{"formula": "Ga5InN6", "sg": "P4/mmm", "xc": "GGA-PBEsol", "Voigt–Reuss–Hill shear modulus [GPa]": 132.8, "VRH-averaged elastic modulus E [GPa]": 329.4, "single-crystal elastic constant C11 [GPa]": 422.4, "single-crystal elastic constant C12 [GPa]": 58.25, "single-crystal elastic constant C13 [GPa]": 152.9, "single-crystal elastic constant C33 [GPa]": 323.9}
{"formula": "CsGeBrCl2", "sg": "P4/mmm", "xc": "GGA-PBEsol", "electron effective mass [m_e]": 0.07}
{"formula": "ordered Mg0.5Zn0.5O", "sg": "R-3m", "case": "-0.8% equibiaxial strain in (0001)", "xc": "GGA-PBE", "total (electronic + ionic) dielectric constant": 17.3}
{"formula": "ordered BaZr0.5Ti0.5O3", "sg": "P4/mmm", "case": "under uniaxial strain of +3% in the [110] direction", "xc": "optB88-vdW", "harmonic mean of the directional hole effective masses [m_e]": 1.293}
{"formula": "SnGe2STe2", "sg": "Cm", "case": "under uniaxial strain of +1% in the [010] direction", "xc": "GGA-PBE", "theoretical bandgap energy [eV]": 0.57}
{"formula": "InB3N4", "sg": "Pmm2", "xc": "SevenNet-0 (machine-learned potential)", "remark": "doubtful: it includes the strain energy of another functional's geometry", "ΔEf [eV per atom]": -0.20}
{"formula": "Ni3Cd3Se4", "sg": "Pm", "case": "in the unit cell of Ni3Cd3Te4", "xc": "GGA-PBEsol", "⟨dNN⟩ [Å]": 2.429, "mean first-shell distance at the Se site [Å]": 2.660}
{"formula": "Ti2CO2", "sg": "I-4m2", "case": "under an applied pressure of 12 GPa", "xc": "GGA-PBEsol", "volume [Å3/atom]": 11.0}
{"formula": "FePt3", "sg": "P4/mmm", "case": "+1.5% biaxial strain in the (001) plane", "xc": "GGA-PBEsol", "unit-cell edge length a [Å]": 3.931, "c-axis lattice parameter [Å]": 3.759, "mass density [g/cm3]": 18.33, "⟨dNN⟩ [Å]": 2.719, "minimum first-shell coordination distance d_min of Pt [Å]": 2.719, "maximum first-shell Pt–neighbour separation r_max [Å]": 2.780, "lab value": "unstrained FePt3 (isoferroplatinum, Pm-3m): density 18.41 g/cm³ (calculated from X-ray cell)"}
{"formula": "ordered Mo0.375W0.625N", "sg": "C2/m", "case": "under uniaxial strain of +2.4% in the [001] direction", "xc": "TPSS", "volume [Å3/atom]": 10.2}
{"formula": "HfPtS2Se2", "sg": "Pm", "xc": "PET-OMat-S+D3(BJ) (machine-learned potential)", "volume [Å3/atom]": 21.1}
{"formula": "Ba2PbHfO6", "sg": "P4/mmm", "xc": "GGA-PBE", "lowest zone-center optical phonon frequency (negative if imaginary) [1/cm]": -65.07}